First-principles data

1. YScAl2N4 (P2/m), -0.5% biaxial strain in the (001) plane: LDA E_strain 0.930 meV per atom, average of the two in-plane principal stresses (tension taken as positive) -2.705 GPa
2. WMoO6 (P21/m), +3% biaxial strain in the (001) plane, other dimensions held: LDA E_strain 34.59 meV per atom, average of the two in-plane principal stresses (tension taken as positive) 12.88 GPa
3. Hf2ZrSe5Te (Cm, #8), +3% biaxial strain in (100), no Poisson relaxation: optB88-vdW E_strain 13.21 meV per atom, average of the two in-plane principal stresses (tension taken as positive) 2.518 GPa
4. strontium tin oxide (Imma, #74), +1.5% (001) biaxial strain: MACE-MPA-0+D3(BJ) (machine-learned potential) E_strain 4.734 meV per atom, average of the two in-plane principal stresses (tension taken as positive) 3.659 GPa
5. InGaPAs (P3m1), -1.2% biaxial strain in the (0001) plane: PBEsol E_strain 3.128 meV per atom, average of the two in-plane principal stresses (tension taken as positive) -1.718 GPa
6. tin silicide SnSi3 (P-4m2, #115), applied [100]–[001] shear of +3.6%: PBEsol E_strain 5.299 meV per atom, shear component of the stress tensor 2.027 GPa
7. Cd2Zn8S8TeSe (Pm, #6), -0.75% strain applied along the [100] axis: Stillinger-Weber (force field) E_strain 0.390 meV per atom, σ_uniaxial (tensile > 0) -0.758 GPa
8. BN (P63/mmc), +3.6% biaxial strain in the (0001) plane, other dimensions held: rVV10 E_strain 70.88 meV per atom, average of the two in-plane principal stresses (tension taken as positive) 31.69 GPa
9. LaLuCO (R3m, #160), under uniaxial strain of +3% in the [0001] direction, other dimensions fixed: r2SCAN E_strain 8.718 meV per atom, σ_uniaxial (tensile > 0) 5.902 GPa
10. sodium beryllium sulfide Na2Be3S4 (P-6m2, #187), +2.4% (0001) biaxial strain: PET-OMat-S (machine-learned potential) E_strain 10.62 meV per atom, average of the two in-plane principal stresses (tension taken as positive) 3.303 GPa
11. Al2O3 (R-3), -0.8% biaxial strain in the (0001) plane: PET-OMat-S+D3(BJ) (machine-learned potential) E_strain 2.013 meV per atom, average of the two in-plane principal stresses (tension taken as positive) -4.534 GPa
12. Ce2TeS (P4/mmm, #123), +1% biaxial strain in (100), no Poisson relaxation: PET-OMat-S (machine-learned potential) E_strain 1.927 meV per atom, average of the two in-plane principal stresses (tension taken as positive) 1.065 GPa
13. NiAs-type manganese monoantimonide (P6_3/mmc, #194), -1% (0001) biaxial strain: SevenNet-0 (machine-learned potential) E_strain 1.306 meV per atom, average of the two in-plane principal stresses (tension taken as positive) -1.055 GPa
14. Mg2Sc2AlGaO8 (Pm, #6), +0.8% strain applied along the [100] axis: LDA E_strain 0.374 meV per atom, σ_uniaxial (tensile > 0) 1.553 GPa
15. intermetallic AuCuSn2 (P3m1, #156), -1.2% (0001) biaxial strain: CHGNet 0.3.0 (machine-learned potential) E_strain 1.123 meV per atom, average of the two in-plane principal stresses (tension taken as positive) -0.629 GPa
16. platinum nickel silicide Pt3NiSi4 (Pm, #6), +2% biaxial strain in (001), no Poisson relaxation: PBE (remark: doubtful) E_strain 13.18 meV per atom
17. aluminium arsenide, -4.5% biaxial strain in (001), no Poisson relaxation: LDA E_strain 51.60 meV per atom, average of the two in-plane principal stresses (tension taken as positive) -8.950 GPa
18. niobium tungsten chromium nitride NbWCr2N2 (P4/nmm, #129), -0.75% (100) biaxial strain: MACE-MPA-0 (machine-learned potential) E_strain 1.584 meV per atom, average of the two in-plane principal stresses (tension taken as positive) -3.141 GPa
19. elemental selenium (P3_121, #152), -1% (0001) biaxial strain: vdW-DF2 E_strain 0.507 meV per atom, average of the two in-plane principal stresses (tension taken as positive) -0.267 GPa
20. yttrium scandium aluminum nitride Y6ScAlN8 (P2/m, #10), +1.5% strain applied along the [100] axis: PBEsol E_strain 2.314 meV per atom, σ_uniaxial (tensile > 0) 3.812 GPa
21. tetragonal lead(II) titanate (P4mm, #99), -1.2% (100) biaxial strain: PBE E_strain 1.596 meV per atom, average of the two in-plane principal stresses (tension taken as positive) -1.401 GPa
22. rhombohedral double perovskite Ba2BiTaO6, +2.4% (10-10) biaxial strain: PBEsol (remark: doubtful: the cells may differ in a second way, such as a distortion that only some of them made, so their differences needn't come from the stated change) E_strain 6.140 meV per atom, average of the two in-plane principal stresses (tension taken as positive) 3.822 GPa
23. mercury indium aluminum telluride HgInAlTe4 (I-4, #82), under uniaxial strain of +2.4% in the [110] direction, other dimensions fixed: PBEsol E_strain 2.874 meV per atom, σ_uniaxial (tensile > 0) 1.238 GPa
24. delafossite PdCoO2 (R-3m, #166), +2.4% strain applied along the [11-20] axis: PET-OMAD-S (machine-learned potential) E_strain 4.528 meV per atom, σ_uniaxial (tensile > 0) 5.926 GPa
25. InSe, sheet, -1.6% uniaxial strain in its plane, at right angles to a shortest lattice vector: SevenNet-0 (machine-learned potential) E_strain 0.969 meV per atom, uniaxial stress (tension positive) -0.540 N/m
26. red copper oxide (Pn-3m, #224), applied [001]–[110] shear of +1.5%: PET-OMat-S (machine-learned potential) E_strain 0.005 meV per atom, shear component of the stress tensor 0.044 GPa
27. SnGeSi2O8 (Pm), +2% biaxial strain in the (010) plane, other dimensions held: PBE E_strain 10.07 meV per atom, average of the two in-plane principal stresses (tension taken as positive) 8.241 GPa
28. barium calcium titanium oxide Ba2CaTi3O9 (P4/mmm, #123), +1% (001) biaxial strain: SevenNet-0 (machine-learned potential) E_strain 2.500 meV per atom, average of the two in-plane principal stresses (tension taken as positive) 3.102 GPa
29. hexagonal lanthanum sesquioxide (P-3m1, #164), +1% strain applied along the [11-20] axis: MACE-MPA-0 (machine-learned potential) E_strain 0.279 meV per atom, σ_uniaxial (tensile > 0) 0.541 GPa
30. GdSeS (P4/nmm, #129), applied [100]–[001] shear of +1.12%: MACE-MPA-0 (machine-learned potential) E_strain 0.319 meV per atom, shear component of the stress tensor 0.419 GPa
31. TiNbSi4 (F222), -3.6% biaxial strain in the (010) plane: PET-OMat-S (machine-learned potential) E_strain 53.09 meV per atom, average of the two in-plane principal stresses (tension taken as positive) -17.33 GPa
32. ZrSnS2Se2 (Pm, #6), +3.6% biaxial strain in (100), no Poisson relaxation: PBE+D3(BJ) E_strain 21.72 meV per atom, average of the two in-plane principal stresses (tension taken as positive) 3.751 GPa